First-principles data

Within r2SCAN+rVV10, Ag(111) on Ga2O3(100) (β-gallia structure) (remark: this method failed a lab check: a work of adhesion's change between two substrates) is found to have an ideal work of separation of 0.69 J m⁻², an adhesion work (no more than twice the surface energy of the metal) of 0.69 J m⁻² and an equilibrium wetting angle θeq of 116 deg.